Computed values

Crystal, Space group, Theory, Nearest neighbours (Ag–S) [Å], Nearest neighbours (Rb–Ag) [Å]
RbAgS, P63/mmc, r2SCAN+rVV10, 2.52, 3.47